Simulation summary

With HSE06-D3(BJ)//r2SCAN+rVV10, we obtain for the etch step (*Si)SiF3 + HF(g) + NH3(g) → *SiH + NH3(g) + SiF4(g) (HF breaking the last Si-Si back bond, with NH3 as the proton's relay; once the site has reacted with 2 HF) on H/Si(110) at a coverage of one H on every top-layer Si atom (cell area 1.25 nm²) (remark: its k-points omit Γ, so the gap may be too wide) a computed band gap of the thin slab before the reaction step, including surface states of 2.50 eV, a highest occupied level of the slab relative to the vacuum level before reaction of -5.80 eV and an E_LUMO (slab, before reaction, vs. vacuum) of -3.30 eV.
With r2SCAN+rVV10, we obtain for the etch step (*O)SiF3 + PF5(g) → *OPF4 + SiF4(g) (PF5 breaking the last Si-O back bond; once the site has reacted with 2 HF) on α-cristobalite SiO2 cut along the (101) plane and hydroxylated to 4.9 Q³ Si–OH groups per nm² (cell area 1.63 nm²) a computed band gap of the thin slab before the reaction step, including surface states of 6.63 eV and a computed thin-slab band gap including surface states after the reaction step and removal of any gaseous product of 6.62 eV.
Calculations on the etch step (*N)2(*NH)Sn(NH2) + HCl(g) → (*N)2(*NH)SnCl + NH3(g) (HCl replacing NH2; Sn in place of the reacting Si atom) on NH2/NH-terminated β-Si3N4(0001) (6.0 NH2/nm², 6.0 NH/nm²) (cell area 1.50 nm²) with HSE06-D3(BJ)//r2SCAN+rVV10 (remark: the saddle covers only a later part of the step) yield a computed HOMO–LUMO gap of the thin slab at the transition state, including surface states of 3.11 eV.
With HSE06-D3(BJ)//r2SCAN+rVV10, we obtain for the etch step (*Ge)GeBr3 → *GeBr + GeBr2(g) (GeBr2 leaving; once the site has reacted with 2 Br2) on Ge(100)(2×1) with two Br atoms per dimer (one on each Ge) (cell area 1.28 nm²) (remark: includes the strain of a crowded layer; its k-points omit Γ, so the gap may be too wide) a computed band gap of the thin slab before the reaction step, including surface states of 1.45 eV, a highest occupied level of the slab relative to the vacuum level before reaction of -6.49 eV, an E_LUMO (slab, before reaction, vs. vacuum) of -5.04 eV and a computed HOMO–LUMO gap of the thin slab at the transition state, including surface states of 1.15 eV.